r2SCAN+rVV10 gives a short-circuited TiN(111)/Hf0.5Zr0.5O2(001)/TiN(111) capacitor with a polar Pca2_1 film and Ti-terminated electrodes (8 cation planes thick, ordered alloy, rock-salt TiN strained to fit the film, abrupt single-domain model, polarization counted from cubic fluorite, with Zr in place of all the outermost cations at its top interface, polarized toward the top interface, at the interface that the polarization points away from) (remark: not checked against measurements) an areal density of contacts from the film's Hf to the electrode's Ti of 12.6 per nm², a shortest length of contacts from the film's Hf to the electrode's Ti of 2.92 Å and a mean length of contacts from the film's Hf to the electrode's Ti of 3.39 Å.